DFT results

Compound	Symmetry	Case	Theory	Remark	²⁹Si isotropic hyperfine coupling constant [MHz]	Anisotropic ²⁹Si hyperfine constant b (A∥ = a + 2b) [MHz]
diamond cubic Si	Fd-3m	interstitial Al (Al_i), charge +2, spin 1/2, about Td symmetry, nucleus: Si with 4 Si at 2.35 to 2.36 Å, 4.54 Å from the atom with the most spin, mean of 12 alike	HSE06	the isotropic part lacks core polarization	-3.14	-0.96
4H-SiC	P63mc	vacancy of Si next to interstitial O, 4H polytype, charge -1, spin 1/2, on the hexagonal site of Si, about Cs symmetry, nucleus: Si with 4 C at 1.82 to 1.89 Å, 1.82 Å from the atom with the most spin, mean of 2 alike	HSE06	the isotropic part lacks core polarization	32.2	0.77
α-quartz SiO2	P3221	vacancy of Si next to interstitial H, charge 0, spin 1/2, about C1 symmetry, nucleus: Si with 4 O at 1.61 to 1.62 Å, 3.11 Å from the atom with the most spin	HSE06	the isotropic part lacks core polarization	0.13	-0.42
beta-Si3N4	P63/m	substitutional Fe on the Si site (Fe_Si), charge -1, spin 5/2, about Cs symmetry, nucleus: Si with 4 N at 1.68 to 1.75 Å, 3.01 Å from the atom with the most spin, mean of 3 alike	PBEsol on HSE06 geometries	the isotropic part lacks core polarization	-3.49	-0.51